Simulation summary

Task: estimate the r2SCAN meta-GGA result for Re3B (Cmcm, #63) (uniaxially strained by +2% along [100]).
Answer: density of states within about 0.2 eV of the Fermi energy 0.553 states/eV per atom, strain-induced change in total energy 6.602 meV/atom and stress along the uniaxial loading direction (positive for tension) 8.159 GPa

Q: What does rev-vdW-DF2 give for anti-CdI2-type Ti2O (+0.5% (0001) biaxial strain)?
A: The density of states within about 0.2 eV of the Fermi energy is 0.368 states/eV per atom.

Task: estimate the GFN1-xTB (tight binding) result for GeSi6C (Cm).
Answer: density of states within about 0.2 eV of the Fermi energy 0.050 states/eV per atom

Task: estimate the r2SCAN meta-GGA result for NiSi (Pmmn, #59).
Answer: density of states within about 0.2 eV of the Fermi energy 0.255 states/eV per atom, mean Fermi speed 6.116 10⁵ m/s, G_Hill 78.88 GPa, Young's modulus (Voigt–Reuss–Hill average) 207.2 GPa, relative total energy (P213 phase taken as zero) -46.93 meV/atom and Poisson's ratio from the Hill-averaged bulk and shear moduli 0.314
When NiSi (Pnma) is measured, the Young's modulus is 132 GPa (average for polycrystalline thin film).

Task: estimate the vdW-DF-C09 result for TaNbCr4 (F-43m, #216) (+2% (001) biaxial strain).
Answer: density of states within about 0.2 eV of the Fermi energy 0.989 states/eV per atom

Task: estimate the r²SCAN+rVV10 result for Hf2S3Se (P3m1, #156) (in the unit cell of Mo2S3Se).
Answer: density of states within about 0.2 eV of the Fermi energy 0.340 states/eV per atom

Q: What does DFT-LDA give for zinc-blende GaBi (in the unit cell of GaSb)?
A: The density of states within about 0.2 eV of the Fermi energy is 0.093 states/eV per atom.

Q: What does vdW-DF give for NbWSSe3 (P3m1) (+2% biaxial strain in the (0001) plane, other dimensions held)?
A: The density of states within about 0.2 eV of the Fermi energy is 0.527 states/eV per atom.

Task: estimate the GGA-PBE result for NiFe (P4/mmm, #123).
Answer: density of states within about 0.2 eV of the Fermi energy 1.155 states/eV per atom, near-E_F spin polarization -57.95 % and maximum local spin moment 2.519 Bohr magnetons
Measurements on Fe0.5Ni0.5 (alloy, Fm-3m) find an ordered moment of 2.6 μB (for Fe, neutron diffraction and magnetometry).

Q: What does r2SCAN meta-GGA give for HfMoN2 (P-6m2, #187) (under an applied pressure of 15 GPa)?
A: The density of states within about 0.2 eV of the Fermi energy is 0.252 states/eV per atom and the mean Fermi speed is 2.463 10⁵ m/s.

Q: What does DFT-LDA give for ZrCl3 (P6_3/mcm, #193) (-3.6% (10-10) biaxial strain) (remark: doubtful: the average over energy may be far from the value at the Fermi level itself, and can even change the other way)?
A: The density of states within about 0.2 eV of the Fermi energy is 0.334 states/eV per atom.

Task: estimate the GGA-PBE result for Sn3Si7 (R3m, #160) (remark: doubtful).
Answer: density of states within about 0.2 eV of the Fermi energy 0.041 states/eV per atom